Formula; System; Theory; Remark; Total EI cross section (100 eV) [Å²]; Total EI cross section (200 eV) [Å²]; Total EI cross section (500 eV) [Å²]; Total EI cross section (1000 eV) [Å²]
gaseous HfHCl3; name: trichlorohydridohafnium; binary-encounter-Bethe (BEB) theory on Hartree-Fock orbitals with an ωB97M-V threshold; "not checked against measurements; Hartree-Fock's electronic state may differ from DFT's"; 12.4; 9.68; 5.60; 3.37
gaseous La(OH)3; name: trihydroxolanthanum; binary-encounter-Bethe (BEB) theory on Hartree-Fock orbitals with an ωB97M-V threshold; "not checked against measurements; Hartree-Fock's electronic state may differ from DFT's"; 10.5; 8.86; 5.43; 3.35
gaseous AlHCl2; name: dichlorohydridoaluminium; binary-encounter-Bethe (BEB) theory on Hartree-Fock orbitals with an ωB97M-V threshold; not checked against measurements; 8.84; 6.71; 3.79; 2.26
gaseous TaFCl4; name: tetrachlorofluorotantalum; binary-encounter-Bethe (BEB) theory on Hartree-Fock orbitals with an ωB97M-V threshold; "not checked against measurements; Hartree-Fock's electronic state may differ from DFT's"; 15.5; 12.5; 7.39; 4.50
gaseous GaCl3(NMe3); name: trichloro(trimethylamine)gallium; binary-encounter-Bethe (BEB) theory on Hartree-Fock orbitals with an ωB97M-V threshold; not checked against measurements; 20.7; 16.6; 9.88; 6.06
gaseous [AlH3]2; name: aluminium trihydride dimer; binary-encounter-Bethe (BEB) theory on Hartree-Fock orbitals with an ωB97M-V threshold; not checked against measurements; 7.60; 5.50; 3.00; 1.76
gaseous SiMe3(OH); name: hydroxytrimethylsilane; binary-encounter-Bethe (BEB) theory on Hartree-Fock orbitals with an ωB97M-V threshold; not checked against measurements; 13.0; 10.4; 6.09; 3.69
gaseous HfOI2; name: diiodooxohafnium; binary-encounter-Bethe (BEB) theory on Hartree-Fock orbitals with an ωB97M-V threshold; "not checked against measurements; Hartree-Fock's electronic state may differ from DFT's"; 13.9; 10.6; 6.02; 3.61
gaseous ZrCl4(NMe3); name: tetrachloro(trimethylamine)zirconium; binary-encounter-Bethe (BEB) theory on Hartree-Fock orbitals with an ωB97M-V threshold; "not checked against measurements; Hartree-Fock's electronic state may differ from DFT's"; 24.9; 19.6; 11.5; 6.92
gaseous PO(OMe); name: methoxooxophosphorus; binary-encounter-Bethe (BEB) theory on Hartree-Fock orbitals with an ωB97M-V threshold; not checked against measurements; 8.00; 6.66; 4.05; 2.49
gaseous WF5(NH2); name: amidopentafluorotungsten; binary-encounter-Bethe (BEB) theory on Hartree-Fock orbitals with an ωB97M-V threshold; "not checked against measurements; Hartree-Fock's electronic state may differ from DFT's"; 9.91; 9.26; 6.19; 3.96
gaseous W(tBu)F5; name: (tert-butyl)pentafluorotungsten; binary-encounter-Bethe (BEB) theory on Hartree-Fock orbitals with an ωB97M-V threshold; "not checked against measurements; Hartree-Fock's electronic state may differ from DFT's"; 17.3; 15.2; 9.65; 6.06